Calculated properties

According to r2SCAN+D4, Rb2CdF2Cl2 in No. 139 has an effective mass of electrons of 0.49 mₑ.
According to BEEF-vdW, FeB-type TiSi in Pnma (-0.5% biaxial strain in the (001) plane) has a near-Fermi-level density of states (DOS, window half-width ≈ 0.2 eV) of 0.314 states/eV per atom, a strain energy E_s of 0.906 meV atom⁻¹ and an average in-plane stress (tensile positive) of -1.648 GPa.
At the DFT-PBEsol level, Mn2FeSi in F-43m (on the lattice of Mn2FeGe) (remark: doubtful; without LO-TO splitting) shows a highest-frequency Γ mode without LO–TO splitting of 329 cm^-1.
At the PET-OMAD-S (machine-learned potential) level, FeCoAl2 in No. 225 (at 5 GPa) (remark: without LO-TO splitting) shows a highest-frequency Γ mode without LO–TO splitting of 379 cm^-1.
At the DFT-HSE06 level, ordered Ta0.5Nb0.5P2 in No. 1 shows a calculated E_g of 0.00 eV.
According to PET-OMat-S (machine-learned potential), Li2ZnSnSTe3 in No. 8 has a volume per atom of 28.9 Å³/atom.
According to r2SCAN+D3(BJ), Ir4Cu in No. 87 has a near-Fermi-level density of states (DOS, window half-width ≈ 0.4 eV) of 0.861 states/eV per atom.
At the DFT-PBEsol level, YPdZnGe2 in No. 119 shows a near-Fermi-level density of states (DOS, window half-width ≈ 0.2 eV) of 0.203 states/eV per atom, a polycrystalline shear modulus in the Voigt-Reuss-Hill approximation of 49.74 GPa, a modulus of elasticity (Hill average) of 129.8 GPa, a single-crystal elastic constant C11 of 168.1 GPa, a single-crystal elastic constant C12 of 66.23 GPa and a single-crystal elastic constant C13 of 86.90 GPa.
According to DFT-PBEsol, A15 V3Au has a near-Fermi-level density of states (DOS, window half-width ≈ 0.2 eV) of 1.758 states/eV per atom.
According to r2SCAN+SOC, ZnAu2Al in No. 123 has a formation enthalpy of -0.27 eV atom⁻¹.
According to revTPSS, CsKPt3Se4 in No. 42 (remark: doubtful) has an effective mass of electrons of 0.80 mₑ.
At the DFT-HSE06 level, Sc2ZnIn in No. 225 shows a formation enthalpy of -0.45 eV atom⁻¹.
At the r2SCAN+D3(BJ) level, Na2CsNbO4 in No. 121 shows an effective mass of electrons of 0.63 mₑ.
According to SCAN, LiSrSb in No. 129 has a calculated smallest direct gap of 1.040 eV.
According to DFT-PBEsol, ordered Hg0.2Zn0.8S0.2Se0.8 in No. 160 (-0.5% biaxial strain in the (10-10) plane) has a calculated E_g of 0.21 eV.
At the MS-PBEl level, IrRu3 in No. 194 shows a volume per atom of 13.5 Å³/atom.